MgGaAs(001) surface (C2), film thickness 15.0 Å; HSE12; workfunction: 3.30 eV
FeCo4Ni8 (C2/m), (110) surface, 9.5 Å film; HISS (remark: doubtful: the run may have ended in a false, metastable or unconverged electronic or spin state); workfunction: 4.06 eV
Ba2In(010) surface (Pnma), film thickness 11.7 Å; DFT (LDA); workfunction: 2.63 eV
Zr8Bi(001) surface (I4/mmm), film thickness 4.2 Å; r²SCAN+SOC; workfunction: 3.53 eV
Sc4IrCu2Al(10-10) surface (R-3m), film thickness 5.3 Å; HISS; workfunction: 3.40 eV
ScHfN(11-20) surface (P3m1), film thickness 4.8 Å; HISS; workfunction: 3.12 eV
BiSb3Se4Te2, P substituting for Te (PTe) (next to 1 Bi and 5 Sb) in a sheet, substituted fraction x = 1/4; DFT-HSE06 (remark: doubtful); workfunction: 5.92 eV
HfFeRhAl (F-43m), (110) surface, 10.8 Å film; DFT (LDA); workfunction: 4.40 eV
IrRhPd(10-10) surface (P-3m1), film thickness 4.7 Å; HSE03; workfunction: 5.14 eV
ScV2Ga4(101) surface (I4/mmm), film thickness 4.0 Å; DFT-r2SCAN; workfunction: 4.70 eV
TaAuAg(110) surface (P4/nmm), film thickness 6.0 Å; DFT-r2SCAN; workfunction: 4.50 eV
Ta4Mo, (100) film, about 11 Å thick ({210} on the underlying cubic axes), with Ni for the outermost Ta; DFT-r2SCAN; workfunction: 4.44 eV